In2Al2NAs3 [#25], +2% uniaxial deformation along [001]; MACE-MPA-0 (machine-learned potential); strain energy 1.325 meV/atom; uniaxial stress (tension positive) 0.946 GPa
BaYAgSe3 [#63], ε_biax = +2% in the (001) plane, all other strains zero; DFT (r2SCAN); strain energy 7.282 meV/atom; ⟨σ∥⟩ (tension positive) 2.117 GPa
Hg4Se3Te [R3m], +2% biaxial strain in the (0001) plane, other dimensions held; OFR2; strain energy 7.675 meV/atom; ⟨σ∥⟩ (tension positive) 1.990 GPa
wurtzite-stannite Cu2ZnGeS4, +1.6% [010] uniaxial strain, lateral dimensions fixed; MACE-MPA-0+D3(BJ) (machine-learned potential); strain energy 1.742 meV/atom; uniaxial stress (tension positive) 1.885 GPa
ordered Cd0.6Zn0.4Se0.6Te0.4 [#8], -2.25% uniaxial deformation along [100]; DFT (r2SCAN); strain energy 2.893 meV/atom; uniaxial stress (tension positive) -1.348 GPa
WN [P63mc], -0.8% biaxial strain in the (0001) plane; DFT (r2SCAN) (remark: doubtful); strain energy 2.987 meV/atom
MgPd4Ag4 [#139], (110)-plane biaxial strain: +3%; MACE-MPA-0 (machine-learned potential); strain energy 7.403 meV/atom; ⟨σ∥⟩ (tension positive) 2.089 GPa
ZnO2 [Pa-3], +1.5% uniaxial strain along [111]; DFT (r2SCAN); strain energy 1.245 meV/atom; uniaxial stress (tension positive) 2.837 GPa
Zr2TiSn2Se10 [P3m1], -2.4% uniaxial strain along [1-100]; rev-vdW-DF2; strain energy 4.496 meV/atom; uniaxial stress (tension positive) -2.312 GPa
Ga4AlN2As3 [#160], +1% uniaxial deformation along [1-100]; SevenNet-l3i5 (machine-learned potential); strain energy 0.325 meV/atom; uniaxial stress (tension positive) 0.545 GPa
SnGeS2Se2 [Cm], -1% biaxial strain in the (100) plane; PET-MAD-S 1.6+D3(BJ) (machine-learned potential); strain energy 2.273 meV/atom; ⟨σ∥⟩ (tension positive) -1.637 GPa
CH7P7O4 [#7], (100)-plane biaxial strain: +2%; r2SCAN+D3(BJ); strain energy 0.888 meV/atom; ⟨σ∥⟩ (tension positive) 0.476 GPa
rhombohedral Sb, sheared by +3% between the [11-20] and [0001] axes; optB88-vdW; strain energy 2.376 meV/atom; shearing stress (τ) 0.760 GPa
RhNi2Cu2Al5 [#99], (001)-plane biaxial strain: -1%; r2SCAN+SOC (remark: doubtful); strain energy 1.389 meV/atom
Ba2ZnF6 [I4/mmm], -2% biaxial strain in the (110) plane; DFT (PBEsol); strain energy 3.763 meV/atom; ⟨σ∥⟩ (tension positive) -1.739 GPa
Hf2FePtSb2 [#122], ε_biax = +2.4% in the (001) plane, all other strains zero; DFT (r2SCAN) (remark: doubtful: two programs disagree under PBEsol); strain energy 23.93 meV/atom
Ba2InP2 [Cmc21], +0.5% biaxial strain in the (001) plane; SevenNet-0 (machine-learned potential) (remark: doubtful: it relaxed to a cell whose proportions differ from the given one's by over 8%); strain energy 0.298 meV/atom; ⟨σ∥⟩ (tension positive) 0.275 GPa
Pb4Ga4GeS12 [#114], ε_biax = +3.6% in the (001) plane, all other strains zero; PET-OMAD-S (machine-learned potential); strain energy 12.60 meV/atom; ⟨σ∥⟩ (tension positive) 2.152 GPa
YCr2Si2 [#139], (001)-plane biaxial strain: -1%; PET-OMat-S (machine-learned potential); strain energy 1.099 meV/atom; ⟨σ∥⟩ (tension positive) -1.111 GPa
NaFeAlH6 [#149], (0001)-plane biaxial strain: -1.5%; DFT (r2SCAN); strain energy 2.486 meV/atom; ⟨σ∥⟩ (tension positive) -2.910 GPa
SrMg2Hg6 [Immm], +3.6% biaxial strain in the (001) plane; hybrid DFT (HSE06) (remark: doubtful); strain energy 10.80 meV/atom
CaEuFe4Si4 [#65], (010)-plane biaxial strain: -2%; hybrid DFT (HSE06) (remark: doubtful); strain energy 6.615 meV/atom; ⟨σ∥⟩ (tension positive) -3.145 GPa
MgCd2Te3 [#9], -0.5% uniaxial deformation along [010]; MACE-MPA-0 (machine-learned potential); strain energy 0.095 meV/atom; uniaxial stress (tension positive) -0.168 GPa
Ir3Pt2Al5 [#123], (001)-plane biaxial strain: +2%; DFT (PBEsol) (remark: doubtful); strain energy 5.901 meV/atom
C4H10N2O4 [P212121], -1.5% biaxial strain in the (001) plane; MACE-MPA-0+D3(BJ) (machine-learned potential); strain energy 0.598 meV/atom; ⟨σ∥⟩ (tension positive) -0.781 GPa
WRu8 [I4/mmm], +1.5% shear strain between [001] and [110]; GFN1-xTB (tight binding); strain energy 1.884 meV/atom; shearing stress (τ) 2.764 GPa
ordered HgS0.25Se0.5Te0.25 [#160], ε_biax = +1.5% in the (10-10) plane, all other strains zero; N12; strain energy 3.730 meV/atom; ⟨σ∥⟩ (tension positive) 1.407 GPa
ordered Sn0.5Ge0.5Se0.125S0.125Te0.75 [#2], ε_biax = +2.4% in the (001) plane, all other strains zero; DFT (r2SCAN); strain energy 11.74 meV/atom; ⟨σ∥⟩ (tension positive) 2.709 GPa
C7H5NO5 [#2], (100)-plane biaxial strain: -0.8%; PET-OMat-S+D3(BJ) (machine-learned potential); strain energy 0.166 meV/atom; ⟨σ∥⟩ (tension positive) -0.272 GPa
Mg2SiO4 [P-3m1], -0.75% uniaxial strain along [1-100]; PET-OMAD-S (machine-learned potential); strain energy 0.240 meV/atom; uniaxial stress (tension positive) -1.016 GPa
FeIr4In3 [#123], (001)-plane biaxial strain: +1.2%; MACE-MPA-0 (machine-learned potential); strain energy 0.644 meV/atom; ⟨σ∥⟩ (tension positive) 0.462 GPa
BaIn4Sb2 [#12], sheared by +2.25% between the [001] and [010] axes; PET-OMAD-S (machine-learned potential); strain energy 0.774 meV/atom; shearing stress (τ) 0.375 GPa